Computed values

compound  case  method  remark  result
H/Si(100)-(2×1) at one H per dimer atom  full inhibitor layer of butylphosphonic acid (bound by BuPO3H2 + H* → PC4H10O3* + H2), grafting density 5.1 molecules/nm², 1.18 nm² simulation cell  optB88-vdW//r2SCAN+rVV10  r2SCAN+rVV10 missed its lab check on layers' densities and losses; this layer may not form  mean reaction energy per molecule -1.70 eV; reaction energy of putting back the most weakly held molecule -1.25 eV
polar orthorhombic HfO$_2$ (space group Pca2₁)  (111) film, ε$_{xx}$ = ε$_{yy}$ = -1%  r2SCAN+rVV10  -  mean Bader charge of Hf 2.73 e; mean Bader charge of O -1.36 e
4H-silicon carbide  interstitial carbon ($\mathrm{C_{i}}$), 4H polytype, charge -1, spin 1/2, about Cs symmetry, nucleus: C with 1 C at 1.43 Å and 3 Si at 1.78 to 2.03 Å, part of the defect, 1.43 Å from the atom with the most spin  r2SCAN on HSE06 geometries  in a test radical the isotropic part was over 25% off the all-electron value  isotropic ¹³C hyperfine coupling a 4.55 MHz; axial ¹³C hyperfine coupling b (A∥ = a + 2b) 11.0 MHz
a shorted capacitor of polar (Pca21) ZrO2 (111) between N-ended VN(111) electrodes  6 cation planes thick, rock-salt VN strained to fit the film, abrupt single-domain model, polarization counted from cubic fluorite, at the interface that the polarization points toward  r2SCAN+rVV10  not checked against measurements; the electrode is strained by up to 6.5%; an electrode reconstructed  areal density of contacts from the film's Zr to the electrode's V 13.1 per nm²; shortest length of contacts from the film's Zr to the electrode's V 3.02 Å; mean length of contacts from the film's Zr to the electrode's V 3.29 Å